According to HSE06 on r2SCAN geometries, an O atom (bonded to 1 In and 2 Ga; 3.95 Å from the defect) at interstitial H (charge +1; as a hydroxyl; nearest metals Zn at 2.5 Å, Ga at 2.5 Å, In at 2.6 Å, In at 3.4 Å and In at 3.4 Å) in amorphous InGaZnO4 (remark: such values missed their lab check; a learned potential made the glass) has an electric quadrupole coupling constant C_Q of the O-17 nucleus of 5.54 MHz.

At the DFT-r2SCAN level, S at the asymmetric 61.9° grain boundary (1 -5 5)/(-7 -1 1) (Σ17) in fluorite CoSi2 (lowest arrangement found, 3.96 solute atoms per nm²) (remark: not checked against measurements; the solute changed the boundary's structure) shows an average segregation energy per impurity atom with respect to its preferred site in bulk CoSi2 (negative = favourable) of -3.62 eV.

According to harmonic transition-state theory on r2SCAN+rVV10//rev-vdW-DF2, the reaction Co(CH2CHCH2)* → Co* + CH2CHCH2* on Co/Si-terminated CoSi(100) precovered with 15.4 Si per nm² (1.17 nm² cell) (remark: the same calculation in rev-vdW-DF2 missed its lab check on clean surfaces' barriers; the surface itself rearranges; the layer rearranges into a higher form than its reference, and a lower one may exist; the energy of spin polarization is rev-vdW-DF2's; the slab's lower magnetic state isn't used) has a log10 of the forward rate coefficient in s⁻¹ at 200 °C of 2.5, a log10 of the forward rate coefficient in s⁻¹ at 300 °C of 4.4, a log10 of the forward rate coefficient in s⁻¹ at 400 °C of 5.7 and a log10(k_rev/s⁻¹) at 300 °C, per site at unit coverages of -6.6.

According to LDA on r2SCAN+rVV10 geometries, polar orthorhombic Pca2₁ HfO2 with an O vacancy at the 180° domain wall on (010) (with the tetragonal pattern kept and the polar layers in register, at -1% biaxial strain across the polar axis, charge +2, defect at (0.25, 0.25, 0.25) of the non-polar parent's cell, 4-fold O site, one defect per 53 Å² of wall) (remark: not checked against measurements; uncorrected for its images' field, which can attract the wall) has an energy difference between the two domains (absolute value) of 0.003 eV.

According to DFT-r2SCAN, the CTB on (111) in carbon (#227) (under 3% tensile strain along the plane's normal, counting the work against that constant stress) (remark: not checked against measurements) has a fault energy per unit area of 34.1 mJ/m².

At the ωB97M-V/SMD//B3LYP-D4 level, the fourth intermediate in the aqueous cleavage of the Si-N bond of Si(NH2)2F-NHSiH3 (a cluster model of silicon nitride) by HF2⁻ (2 further explicit waters, etchant at 1 mol/L, associative path; at this point: adduct) shows a Si-N WBO (bond to leaving group) of 0.44, an IAO atomic charge at the Si centre of 1.87 e and an IAO charge on the leaving N of -0.96 e.

At the LAK on r2SCAN geometries level, a Ga atom (bonded to 4 O; 3.69 Å from the defect) at interstitial H (charge +1; as a hydroxyl; nearest metals Zn at 2.5 Å, Zn at 2.5 Å, In at 2.7 Å, Zn at 2.7 Å and In at 3.0 Å) in amorphous In-Ga-Zn-O (In:Ga:Zn = 2:1:3) (remark: such values missed their lab check; a learned potential made the glass) shows a nuclear quadrupole coupling constant C_Q of ⁷¹Ga of -13.1 MHz.

According to r2SCAN+rVV10//rev-vdW-DF2, cyclo[CH2CH2CH2CH2CH2CH] adsorbed on Mo/Si-terminated tetragonal MoSi2(110) (remark: the same calculation in rev-vdW-DF2 missed its lab check) has an E_f (vs. CH4(g), H2(g)) of 4.39 eV.

According to PBE0-D3(BJ)//ωB97X-D3(BJ), the gas-phase protolysis MoH2Cp2 + CH3OH → MoH(CH3O)Cp2 + H2 (remark: the same calculation in ωB97M-V missed its lab check on activation energies) has an enthalpy of activation at 298 K (singlet pathway, from separated reactants) of 215.1 kJ/mol.

At the PBE0-D3(BJ)/SMD//B3LYP-D4 with 12 explicit outer waters level, the aqueous-phase ligand exchange [Cu(H2O)4]⁺ + C6H4NO2⁻ → [Cu(C6H4NO2)(H2O)] + 3 H2O (ligand, in any protonation state: picolinate) (remark: the same calculation in ωB97M-V/SMD missed its lab check; the method's mean absolute error on like measurements is 2.2 log units) shows a lg K for complex formation at 25 °C of 7.3.

According to HISS + one-dimensional multiphonon theory with HSE06 coupling, a substitutional gold atom (Au_{Ge}) in diamond-cubic germanium (#227) (net spin 0 μB at charge -1 and 1 μB at charge -2) (remark: the spin is unsure; such values missed their lab check badly, and real capture can be far faster) has a direct multiphonon electron capture cross-section at 300 K, charge state -1 of 1.9e-18 cm².

According to LAK ΔSCF on r2SCAN geometries, the O atom (of those within 4 Å) whose 1s level changes most at interstitial H (charge -1) in amorphous In-Ga-Zn oxide (In:Ga:Zn = 5:1:6) (remark: not checked against measurements; a learned potential made the glass; without the cell's charged background, about 0.2 eV higher per unit of positive charge; some sites include a lasting rearrangement of the glass; most sites probably have a lower form) has a site-averaged O 1s CLS (16 sites, site BE minus mean O BE in the defect-free film) of -0.13 eV, an O 1s BE shift vs. the defect-free film's O mean (lowest of 16 sites) of -0.79 eV, an O 1s core-level binding energy shift relative to the O average in the defect-free film (maximum over 16 sites) of 0.67 eV, a ΔEB(O 1s) averaged over the 3 sites with a first coordination shell of 2 In and 2 Zn, measured from the mean O value in the film without defects of -0.30 eV and a ΔEB(O 1s) averaged over the 3 sites with a first coordination shell of 1 In and 3 Zn, measured from the mean O value in the film without defects of -0.22 eV.

At the r2SCAN+rVV10 level, B3-type AlN with La at 16.7% cation-site occupancy (stress-free, one quasi-random Al40La8N48 cell) (remark: not checked against measurements) shows an E − Ewz of -3.6 meV per formula unit.

At the PBEsol ΔSCF on r2SCAN+rVV10 geometries level, a surface Al atom (bonded to 5 O; 1.3 Å below the adsorbate-free surface's top heavy atom) beside the adsorbed product of the step OH* + MeSO3H → O3SMe* + H2O on α-Al2O3 (0001) (hydroxylated, bridging OH: 15.3 nm⁻²) (coverage 0.73 per nm²) (remark: its lab check passed, but had no case like this; the product may have lower forms) shows an Al 2p3/2 BE shift from the substrate signal of 0.53 eV.

According to r2SCAN + T-matrix and Boltzmann transport, chlorine at the phosphorus position (Cl_{P}) in zinc-blende boron phosphide (#216) (charge +2, no free-carrier scattering, 1e20 defects/cm³) (remark: this method missed its lab check on dopants that give free carriers) has a phonon thermal conductivity kph at 300 K for a Casimir length of 20 nm of 27.1 W m⁻¹ K⁻¹, a phonon thermal conductivity kph at 300 K for a Casimir length of 100 nm of 59.7 W m⁻¹ K⁻¹ and a phonon thermal conductivity kph at 300 K for a Casimir length of 1000 nm of 96.5 W m⁻¹ K⁻¹.

According to r2SCAN + Boltzmann transport with a constant mean free path, V2IrB2 (Pnnm) (r2SCAN structure, axes c < a < b) (remark: this method missed its lab check; a component's sign depends on the scattering that is assumed; the bands' parts of the mean Hall coefficient nearly cancel, so unequal scattering could change even its sign; so anisotropic that a polycrystal's value can lie far from the mean) has an ordinary RH (B ∥ a, B → 0, 295 K) of -2.58 ×10⁻¹⁰ m³/C, a normal Hall coefficient at 295 K (low field along b, negative for n-type conduction) of 0.262 ×10⁻¹⁰ m³/C, a RH (ordinary, B → 0, B ∥ c, T = 295 K, negative if electron-like) of 0.304 ×10⁻¹⁰ m³/C and an ordinary Hall effect (OHE) coefficient averaged over orientations at 295 K (weak field, negative for electrons) of -0.671 ×10⁻¹⁰ m³/C.

According to RPBE//rev-vdW-DF2, the reaction between adsorbed Al(CH3CH(CH2)CH3)3 and adsorbed TiBr4 yielding Al(CH3CH(CH2)CH3)3Br and TiBr3 adsorbates on aluminum-terminated Al3Ti(110) (remark: this method puts whole depositions too far uphill; the program warned about an electronic state) has a surface reaction energy ΔE, each adsorbate in its own cell of -0.23 eV.

According to DFT-HSE06, substitutional S on the Ti site in freestanding TiS3 monolayer (remark: the carrier is lower when delocalised; such values missed their lab check) has a (0/−1) acceptor level above the valence band of 1.33 eV, a (0/−1) acceptor level below the conduction band of -0.23 eV and an absolute (0/-1) transition level (vacuum level = 0) of -4.44 eV.

At the B2GP-PLYP-D3(BJ)//ωB97X-D3(BJ) level, gaseous Te(vinyl) (name: vinyltellurium) (remark: not checked against measurements) shows a vertical ionization energy of 8.21 eV, an AIE of 8.20 eV, an E(neutral) − E(anion) with both at the neutral equilibrium geometry of 1.83 eV, an adiabatic electron affinity (AEA) of 1.90 eV and a vertical detachment energy of the anion of 1.89 eV.

At the PBE0-D3(BJ)//ωB97X-D3(BJ) level, the gas-phase dissociative electron attachment e⁻ + SiF2(NEtMe) → SiF2⁻ + NEtMe (remark: not checked against measurements) shows a thermochemical threshold Eth(0 K) of 1.64 eV.

According to DFT-r2SCAN, cubic SiC (3C, F-43m) doped with 7.6×10²⁰ cm⁻³ Sb (1.56% of the Si sites) (periodic array of neutral dopants, at the undoped r2SCAN lattice, no spin-orbit coupling) (remark: not checked against measurements) has a band velocity renormalization v/v_undoped at the Fermi surface (corrected for Brillouin-zone folding) of 0.99, a spectral weight retained by the unfolded band at EF of 99 %, a projection of the band onto Sb atoms at the Fermi surface of 4.7 % and a contribution of the replaced host atom to the band at the Fermi surface before doping of 1.1 %.

According to rev-vdW-DF2, the reaction cyclo[CH(O)CH2CH2CHCHCH2CH2CH]* + O* → cyclo[CCH2CH2CH(O)CHCH2CH2CH]* + OH* on Rh(211) has a breaking C-H bond distance at the TS of 1.41 Å, a r(H···O) of the newly forming bond in the transition structure of 1.25 Å, a modulus of the imaginary harmonic frequency of the transition structure on a rigid slab of 1622 cm-1, a net Bader charge of the adsorbate at the transition state of -1.08 e and a zero-point vibrational energy correction to the forward reaction barrier of -0.18 eV.

At the ωB97M-V/SMD//B3LYP-D4 level, Si–Si bond rupture on H₂O attack in aqueous medium (silicon represented by the cluster Si(SiH3)2(OH)–SiH3) (4 further explicit waters, in pure water, associative path) (remark: this method missed its lab check; in ωB97M-V/SMD it lies below a neighboring minimum, so is no barrier from that side) shows a ΔG(separated reactants → TS2) at 25 °C (H transfer) of 98.1 kJ/mol and a ΔG_TS4 relative to the sum of the isolated reactants (transfer of 2 H, T = 25 °C) of 91.9 kJ/mol.

At the rev-vdW-DF2 level, the reaction AlH2(acac)* → AlH2* + acac* on Al-terminated RuAl(100) (acac: acetylacetonate) (remark: this method missed its lab check; an earlier saddle may be higher) shows an intrinsic activation energy of the surface step, from the adsorbed reactant of 1.56 eV and a transition-state energy referenced to the vapour-phase reactant of -1.37 eV.